DFT results

According to vdW-DF2, a (001)-oriented surface of NiFe intermetallic (Pmma) (17.2 Å thin film) has a magnetization M of 1.68 Bohr magnetons per atom.

According to DFT (LDA), a Sb dopant on a Si site in zinc-blende SiGe (on 1 of 16 sublattice sites) has a substitutional energy of 0.88 eV.